Calculated properties

Crystal  Symmetry  Theory  σ_abs/V for a small spherical nanoparticle in water at λ = 400–700 nm [μm²/μm³]  σ_abs/V for a small spherical nanoparticle in water at λ = 700–1350 nm [μm²/μm³]
tetragonal YTa2Si2  I4/mmm, no. 139  r²SCAN  12  5.0